{"compound": "amorphous In-Ga-Zn oxide (In:Ga:Zn = 3:1:2)", "system": "O atom (neighbours Zn at 1.97 Å (which has 3 O), Zn at 2.00 Å (4 O), Zn at 2.09 Å (4 O), In at 2.10 Å (5 O); 2.43 Å from the defect) at an O vacancy (charge 0; the missing O was bonded to 2 In and 2 Zn; nearest metals Zn at 1.7 Å, In at 2.0 Å, Zn at 2.3 Å, In at 2.5 Å and In at 3.2 Å), 1 eV broadening, energy scale calibrated to ZnO's measured peak", "method": "LAK with a full core hole on r2SCAN geometries", "remark": "such values missed their lab check; a learned potential made the glass; it may ionize in a larger cell", "E_onset (O K-edge, σ = 0.25 Mb) [eV]": 531.33, "O K-edge absorption centroid position in the 528–548 eV window [eV]": 538.52, "energy of the 1st of 3 peaks in the oxygen K-edge X-ray absorption spectrum [eV]": 533.8, "E_peak (O K-edge XAS, 2nd of 3 peaks) [eV]": 541.6, "oxygen K-edge NEXAFS peak position (3rd peak out of 3) [eV]": 544.6}
{"compound": "β-Si₃N₄", "system": "Au_Si center, charge -1, atom: Au with 4 N at 1.97 to 2.22 Å, part of the defect", "method": "r2SCAN ΔSCF", "remark": "such values missed their lab check, which had only other elements; the ground state's spin is unsure; the frozen core may make Au's shifts too large; less sure, as charge may have moved towards the hole", "ΔEB(Au 4f) relative to Au_Si (q = -3) [eV]": 2.57, "final-state component of the Au 4f CLS (vs. Au_Si with q = -3) [eV]": -0.56}
{"compound": "Ga vacancy with added 3 H near the interface of amorphous SiO2 on amorphous InGaZnO4 (model 2)", "system": "2.4 Å deep in a-InGaZnO₄, measured from interface 1", "method": "hybrid DFT (HSE06)", "remark": "one site in one model", "spin-only total magnetic moment of the supercell, charge state +4 [μ_B]": 2, "highest Hirshfeld atomic spin density, on O, q = +4 [μ_B]": 0.96}
{"compound": "wurtzite BeO", "space_group": "P63mc", "system": "interstitial Cl", "method": "DFT (r2SCAN)", "shortest Cl–O bond length, q = +2 [angstrom]": 1.55}
{"compound": "TlCu4S3", "space_group": "P4/mmm", "system": "r2SCAN structure", "method": "LAK + Boltzmann transport with a constant mean free path", "remark": "the same calculation in r2SCAN missed its lab check; so anisotropic that a polycrystal's value can lie far from the mean", "apparent Hall density at T = 295 K based on the magnitude of the average RH [×10²² cm⁻³]": 0.923, "Hall mobility per nanometre of carrier mean free path (T = 295 K) [cm2/V·s]": 2.34}
{"compound": "transformation of CH₃C(O)OOH plus GeH₂F(GeH₃) into CH₃COOH plus GeH₂F(OGeH₃) under aqueous conditions", "system": "undissociated solutes at 1 mol L⁻¹ in pure water, no explicit solvent molecules", "method": "ωB97M-V/C-PCM//B3LYP-D4", "remark": "checked against only a few measurements", "reaction free energy at 25 °C [kJ/mol]": -365.0}
{"compound": "α-quartz SiO2", "space_group": "P3221", "system": "Bi on Si's site, in its lowest form at each charge", "method": "hybrid DFT (HSE06)", "remark": "the supercell may bias an open shell's anisotropy; not checked against measurements", "Fermi level above EV at which the stable charge state changes between +1 and 0, for a hydrostatic volume change of -1.5% [eV]": 2.094, "Fermi level above EV at which the stable charge state changes between +1 and 0, for a hydrostatic volume change of +1.5% [eV]": 1.988, "defect level E(+1/0) − Ev, (001) biaxial strain of -2% [eV]": 2.160, "(+1/0) charge transition level above the VBM at -1% strain under uniaxial stress along [100], most favorable defect orientation [eV]": 2.056, "(+1/0) charge transition level above the VBM at +1% strain under uniaxial stress along [100], most favorable defect orientation [eV]": 1.982}
{"compound": "SiO₂ on pseudomorphic Si₀.₅Ge₀.₅(001) with the in-plane lattice constant of Si", "system": "Si dangling bond (backed by two Si and one Ge, a centre of the Pb family) near the interface, 0.9 Å into the Si0.5Ge0.5 from interface 1, total charge 0, reaction: Si• + H2 → Si-H + H", "method": "hybrid DFT (HSE06)", "remark": "one path at one site in one model; the released atom ends up bonded, not free; this method missed its lab check", "TS energy referenced to the separated reactants, neutral dangling bond and gas-phase H₂ [eV]": 1.25, "ΔE_rxn (separated reactants → separated products) [eV]": 1.11}
{"compound": "a-InGaZnO₄ model prepared by cooling at 3 K/ps", "system": "O atom (bonded to 2 In and 1 Zn at 1.86 to 2.09 Å), sample 1, generated by quenching, no defect introduced", "method": "r2SCAN with semicore states", "remark": "such values missed their lab check; a learned potential made the glass", "¹⁷O NMR quadrupolar coupling parameter C_Q [MHz]": 5.12}
{"compound": "reaction [In(NH₃)₂(H₂O)₄]³⁺ ⇌ [In(NH₃)₂(OH)(H₂O)₃]²⁺ + H⁺ in aqueous solution", "method": "DLPNO-CCSD(T)/CBS//B3LYP-D4 plus ωB97M-V/SMD solvation with no outer waters and a literature proton hydration energy", "remark": "the same calculation in ωB97M-V/SMD missed its lab check; the method's mean absolute error on like measurements is 4.4 log units", "negative base-10 logarithm of the acid dissociation constant at 25 °C": 1.0}
{"compound": "amorphous 1:1:2 indium-gallium-zinc oxide", "system": "O atom (bonded to 1 In, 1 Ga and 2 Zn; 3.73 Å from the defect) at interstitial H (charge -1; as H on metal; nearest metals Zn at 1.7 Å, Zn at 1.7 Å, Ga at 2.5 Å, Zn at 3.0 Å and Ga at 3.2 Å)", "method": "DFT (r2SCAN)", "remark": "such values missed their lab check; a learned potential made the glass; usually not the lowest form at this charge; the sign means little, as η is near 1", "¹⁷O NMR quadrupolar coupling parameter C_Q [MHz]": 4.27, "electric field gradient asymmetry parameter": 0.93}
{"compound": "Ti(cyclo[CCHCHCHCHCH])(C6H6) adsorbed on Si-terminated C49-TiSi2(021) (axes a < c < b)", "method": "rev-vdW-DF2", "net atoms-in-molecules (AIM) charge of the adsorbate [e]": 0.18, "ΔWF on adsorption, 1.9 nm² per adsorbate [eV]": -1.03, "top harmonic vibrational frequency of the adsorbed species [cm⁻¹]": 3120}
{"compound": "NiSi", "space_group": "Pnma", "system": "Mg on Si's site", "method": "DFT (r2SCAN)", "remark": "not checked against measurements", "relative formation energy of Mg (most stable site = 0) under extreme Ni-rich conditions, at which a native defect forms at no energy cost [eV]": 0.00, "relative formation energy of Mg (most stable site = 0) under extreme Si-rich conditions, at which a native defect forms at no energy cost [eV]": 0.63, "relative formation energy of Mg (most stable site = 0) at chemical potentials midway between the two limits [eV]": 0.00}
{"compound": "amorphous 4:2:3 indium-gallium-zinc oxide", "system": "In atom (bonded to 6 O; 3.02 Å from the defect) at interstitial H (charge -1; as a hydroxyl; nearest metals Zn at 2.4 Å, In at 2.6 Å, In at 2.6 Å, In at 3.0 Å and In at 3.0 Å)", "method": "HSE06 on r2SCAN geometries", "remark": "such values missed their lab check, which had only other elements; a learned potential made the glass; it may ionize in a larger cell; metals trap two of the electrons, and in HSE06 such forms are almost never as stable as charge +1; includes a lasting rearrangement of the glass; the sign means little, as η is near 1", "C_Q(¹¹⁵In) [MHz]": 57}
{"compound": "bare Cu(100)", "system": "ordered monolayer of the alkyne C6H10 (R-C≡CH → RCC* + ½ H2, R = butyl), 3.94 molecules per nm², 1 per cell", "method": "r2SCAN+rVV10 on rev-vdW-DF2 geometries", "remark": "this kind of calculation missed its lab check; such changes were mostly too negative", "ΔWF upon coating [eV]": -1.60}
{"compound": "C₂H₆* → C₂H₅* + H* on N/Ti-terminated TiN(100)", "method": "harmonic transition-state theory on RPBE//rev-vdW-DF2", "remark": "the reactant is unbound in this method, so this means little", "200 °C forward rate constant, log10(k/s⁻¹)": -5.6, "300 °C forward rate constant, log10(k/s⁻¹)": -2.7, "400 °C forward rate constant, log10(k/s⁻¹)": -0.6}